Simulation summary

| Formula | Space group | System | Functional | Remark | Q (V_Ni mechanism, equilibrium, Ni-rich, from the most stable site) [eV] | Equilibrium activation energy for diffusion by the Al vacancy mechanism, relative to its most stable site (Ni-rich limit) [eV] | Equilibrium activation energy for diffusion by the Ni vacancy mechanism, relative to its most stable site (Al-rich limit) [eV] | Q (V_Al mechanism, equilibrium, Al-rich, from the most stable site) [eV] |
|---|---|---|---|---|---|---|---|---|
| NiAl | Pm-3m | Zr impurity, Δμ_i ≤ 0 and vacancy E_f ≥ 0 as the only bounds on the rich limits, no limits from other compounds | RPBE on r2SCAN geometries | the same calculation in r2SCAN missed its lab check; this route is in doubt | 6.10 | 2.24 | 2.98 | 3.28 |